Computed values

- monoclinic La₂YScO₆ (P2₁/c): DFT-HSE06 (remark: doubtful: it includes the strain energy of another functional's geometry) ΔE_mix vs. Pnma LaScO₃ and Pnma LaYO₃ 11.43 meV atom⁻¹